First-principles data

crystal & symmetry & theory & lattice constant a [Å] & lattice constant c [Å] & density ρ [g cm⁻³] & mean nearest-neighbor separation [Å] & shortest Pb nearest-neighbour distance [Å] & distance from lead to the furthest atom in its first coordination sphere [Å] \\
\hline
strontium lead titanium sulfide (SrPbTi$_2$S$_6$) & P4/mmm & DFT-PBEsol & 4.708 & 9.429 & 4.632 & 2.548 & 3.318 & 3.329 \\